First-principles data

| Formula | Symmetry | Case | Method | Remark | Result |
|---|---|---|---|---|---|
| AlZr3N | Cmcm | hafnium on the zirconium site (14-fold site), 1 out of 18 | HSE06 hybrid DFT | - | density of electronic states g(E) within roughly 0.4 eV on either side of the Fermi level 0.418 states/eV per atom |
| PbTiO4 | I41md | neutral oxygen-site vacancy (next to 1 Pb and 2 Ti), vs. pure elements, 24 atoms/cell | r2SCAN+rVV10 | doubtful: the cell's symmetry or starting geometry may have kept it from a lower structure | formation energy E_f 1.6 eV |